DFT results

compound  method  remark  result
amorphous Zr63N37  r2SCAN  a learned potential made the glass; some cells are partly ordered; this method failed its lab check  thermal conductivity at 600 K 6.24 W/mK
Si36Zr64 glass  r2SCAN  a learned potential made the glass; this method failed its lab check  thermal conductivity at 100 K 1.55 W/mK; thermal conductivity at 150 K 2.18 W/mK; thermal conductivity at 200 K 2.77 W/mK; thermal conductivity at 250 K 3.36 W/mK; thermal conductivity at 400 K 5.14 W/mK; thermal conductivity at 500 K 6.35 W/mK
Ti39W29Zr32 glass  r2SCAN  a learned potential made the glass; some cells are partly ordered; this method failed its lab check  thermal conductivity at 100 K 2.09 W/mK; thermal conductivity at 150 K 2.97 W/mK; thermal conductivity at 200 K 3.82 W/mK; thermal conductivity at 250 K 4.66 W/mK; thermal conductivity at 400 K 7.20 W/mK; thermal conductivity at 500 K 8.90 W/mK
amorphous W77Zr13B10  r2SCAN  a learned potential made the glass; this method failed its lab check  thermal conductivity at 100 K 2.01 W/mK; thermal conductivity at 150 K 2.85 W/mK; thermal conductivity at 200 K 3.65 W/mK; thermal conductivity at 250 K 4.45 W/mK; thermal conductivity at 400 K 6.89 W/mK; thermal conductivity at 500 K 8.54 W/mK